Computed values

Formula; System; Theory; Remark; Result
interface between La(001) and NiSi₂(111); -; r2SCAN+rVV10; -; interfacial distance 1.88 Å
(101)-oriented NiSi contact on (111)-oriented silicon, with aluminum substituted for silicon at the interface; 1.95×10¹⁴ per cm²; r²SCAN; "an idealized interface; this method failed its lab check"; "site energy w.r.t. the main interface site (substitutional, bulk-like Si) 1.53 eV; relative energy ΔE (Si site, Si atomic layer 6, main interface site = 0) 1.48 eV; substitutional impurity energy in the third atomic plane of silicon, referenced to the principal interface site 1.27 eV; energy on the substitutional site in the first atomic layer of Si relative to the main interface site 1.11 eV; energy difference ΔE for Si-site substitution in the first NiSi atomic layer, measured from the main interface site 0.13 eV; E(Si site, 2nd NiSi atomic layer) − E(main interface site) 0.18 eV"
Fd-3m YNi2(111) on R-3m Ba3P2O8(0001); -; r2SCAN+rVV10; this method failed a lab check: work of separation; interface separation energy 0.76 J/m²
RuSi(100) deposited on CdZnTe₂(100) [zincblende (110)]; -; r2SCAN+rVV10; -; "interface separation energy 1.17 J/m²; shortest interfacial contact distance 2.65 Å; interfacial dipole 0.17 eV"